| compound | symmetry | system | theory | HSE06+SOC band gap of the bands used [eV] |
|---|---|---|---|---|
| Ge₂TeSe | P6₃mc, #186 | temperature: 600, bands: hse06, carriers: holes, doping: 19 | r²SCAN's bands fitted to HSE06's (with spin-orbit coupling) | 0.36 |